DFT results

At the r2SCAN meta-GGA level, the Al4 Ge1 Pt1 (101) surface (space group P4/mmm) (thickness t = 3.4 Å) shows a surface energy of 1.0 J/m^2. According to MACE-MPA-0 (machine-learned potential), the Pt1 Ta1 (101) surface (space group P4/mmm) (thickness t = 9.2 Å) has a surface energy of 2.0 J/m^2. According to r2SCAN meta-GGA, the (010) surface of Sc6GeSe2S3 (space group C2/m) (16.8 Å film) has a surface energy of 1.0 J/m^2. According to HSE06 hybrid DFT, the C1 La6 O5 (010) surface (space group C2/m) (thickness t = 10.9 Å) (remark: doubtful: it includes the strain energy of another functional's geometry) has a surface energy of 1.0 J/m^2. At the HISS level, the ilmenite MgTiO3 (10-11) surface (thickness t = 16.7 Å) (remark: doubtful: it includes the strain energy of another functional's geometry) shows a surface energy of 1.5 J/m^2. At the r2SCAN meta-GGA level, the (101) surface of Ta5Cu4Ge4 (space group I4/m) (6.9 Å film) shows a surface energy of 2.3 J/m^2. According to DFT (PBEsol), the H6 Hf1 K2 (10-10) surface (space group P-62m) (thickness t = 5.4 Å) has a surface energy of 0.4 J/m^2. According to r2SCAN meta-GGA, the Ca1 Pd2 Sc2 (100) surface (space group P4/mbm) (thickness t = 11.7 Å) has a surface energy of 1.1 J/m^2.